DFT results

formula, symmetry, case, method, result
SbAlSe2Te, R3m, -, DFT-LDA, average volume per atom 25 Å^3/atom
ordered GaP0.2As0.8, No. 160, -, GFN1-xTB (tight binding), lowest zone-centre optic mode frequency (negative when imaginary) 37.82 cm^-1
MoAg, Cmmm, +1.2% uniaxial strain along [100], MACE-MPA-0 (machine-learned potential), lowest zone-centre optic mode frequency (negative when imaginary) 85.26 cm^-1
PbGe3, P3m1, -, DFT-LDA, average volume per atom 26 Å^3/atom